Simulation summary

r²SCAN shifted to the HSE06 gap predicts that tetragonal Li$_{2}$BeSiSe$_{4}$ (I$\bar{4}$, no. 82) has a direct absorption onset at α = 1 μm⁻¹ of 4.13 eV, a calculated absorption onset relative to the band gap of 0.55 eV, a direct absorption onset at α = 10 μm⁻¹ of 4.27 eV, a coefficient of direct absorption for 589 nm light of 0.00 per μm and an ideal solar cell efficiency for a 0.5 μm thick absorber with direct absorption only of 0.0 %.
r²SCAN+U gives Ca2TaWO6 (P21/c) an effective electron mass along c* of 1.1 m₀, an effective mass of electrons along the crystallographic a axis of 5.3 m₀ and an electron effective mass along [010] of 6.3 m₀.